At the B3LYP level, sodium ditungstate [Cmce] shows a high-frequency relative permittivity of 2.93.
At the HSE06 level, thenardite (sodium sulfate) (using the r²SCAN-relaxed structure) (remark: on the structure from r²SCAN) shows a high-frequency relative permittivity of 2.15.